Simulation summary

PBE+D3(BJ) run on NbSe2 (space group P63/mmc), two-dimensional crystal, number of layers: 1 finished: D(E) averaged from about 0.2 eV below to about 0.2 eV above E_F = 0.700 states/eV per atom